| Formula | Symmetry | Functional | Computed energy gap [eV] |
|---|---|---|---|
| Pb3GeS4 | Amm2 | GW (G₀W₀@PBE) | 1.1 |
| Lu2CN2O2 | P6_3/mmc | mBEEF | 4.6 |